Calculations on intermetallic ScCuIn$_2$ in #63 with r2SCAN+rVV10 yield a volume per atom of 19.4 A^3/atom.

With DFT-r2SCAN, we obtain for barium indium arsenide (BaIn$_2$As$_2$) in #10 a volume per atom of 30.1 A^3/atom.

With DFT-r2SCAN, we obtain for lanthanum palladium copper silicide (LaPdCuSi$_2$) in #119 a volume per atom of 17.7 A^3/atom.

Calculations on NiAuSn2 in P-3m1 with DFT-r2SCAN yield a volume per atom of 19.5 A^3/atom.

Calculations on intermetallic Sm$_2$Mn$_2$Fe$_{15}$ in #166 with DFT-r2SCAN yield a volume per atom of 14.2 A^3/atom.

Calculations on Pb4ZrTi3O12 in I4mm with DFT-HSE06 yield a volume per atom of 13.8 A^3/atom.

Calculations on magnesium gold antimonide (MgAuSb) in #216 with DFT-r2SCAN yield a volume per atom of 22.6 A^3/atom.

With r2SCAN+U, we obtain for potassium cobalt molybdenum oxide (K$_4$CoMo$_3$O$_{12}$) in #2 a volume per atom of 17.5 A^3/atom.

With DFT-r2SCAN, we obtain for Ca3Sn in Pm-3m a volume per atom of 31.2 A^3/atom.

Calculations on bismuth scandium sulfide (Bi$_3$ScS$_6$) in #148 with DFT-HSE06 yield a volume per atom of 26.5 A^3/atom.

Calculations on Sr4Cu2O7 in P21/c with DFT-r2SCAN yield a volume per atom of 13.8 A^3/atom.

With DFT-r2SCAN, we obtain for scandium gallium vanadium oxide (Sc$_2$GaV$_2$O$_8$) in #12 a volume per atom of 10.8 A^3/atom.